DFT results

r2SCAN+rVV10 run on clean Ge(001)-2×1, strained by −3.0% in its plane, neutral Ga atom on Ge's site, 1.20 nm² cell finished: mean length of the Ga atom's bonds to the host (in the sixth atomic layer) = 2.40 Å, mean length of the Ga atom's bonds to the host (in the ninth atomic layer) = 2.39 Å